DFT results

PdPt3Te4 (C2/m) by HSE06 -> calculated E_g 0.0 eV
YLiO2 (P63/mmc) by M08-SO -> calculated E_g 6.9 eV
ScHfIr2 (Fm-3m) by HSE06 -> calculated E_g 0.0 eV
Ge2Si (I-4m2) by B1WC -> calculated E_g 1.1 eV
Hf2GeC (P4/mmm) by r2SCAN -> calculated E_g 0.0 eV
BaB2PbO6 (R-3), (10-10) biaxial strain, ε = +3% by DD-r2SCANH -> calculated E_g 4.5 eV
InAl2NSb2 (Cm), on the lattice of InGa2NSb2 by HSE03 -> calculated E_g 0.0 eV
SnGeSi6 (P-42m) by WC (remark: doubtful: the gap is so narrow that the bands may be crossed or inverted) -> calculated E_g 0.1 eV